Compound & Case & Functional & Calculated smallest direct gap [eV] & expt. \\
\hline
cubic barium metatitanate & +1.5% isotropic strain within the (001) plane & HSE06 & 3.153 & unstrained BaTiO3 (Pm-3m): band gap 3.41 eV (thermal gap from high-temperature equilibrium conductivity (above 600 C), conductivity minimum vs PO2) \\